Calculated properties

PBEsol on r²SCAN+rVV10 geometries predicts that an isolated slab with 8 metal-atom layers built from bulk ferroelectric Pca21 ZrO2 in the (001) orientation (polar c axis, OH⁻ groups added to the positive face and H⁺ ions to the negative face, 1 of each per 27 Å² surface cell) (remark: not checked against measurements) has a surface energy (mean of both faces, relative to the crystal and free H2O at 0 K) of 1.15 J/m2, an energy relative to the bulk monoclinic (P21/c) phase and free H2O at 0 K of 292.5 meV per cation and an energy of the crystal that it was cut from relative to the bulk monoclinic (P21/c) phase of 52.3 meV per cation.
LDA on r²SCAN+rVV10 geometries predicts that an isolated slab with 6 metal-atom layers built from bulk ferroelectric Pca21 HfO2 in the (100) orientation (top and bottom surfaces each with 3 adsorbed H2O per 25 Å² cell, polar direction c) (remark: the same calculation in r2SCAN+rVV10 missed its lab check) has a surface energy (mean of both faces, relative to the crystal and free H2O at 0 K) of -1.10 J/m2 and an energy change from the bare film (per H2O taken up, negative if favorable) of -1.582 eV.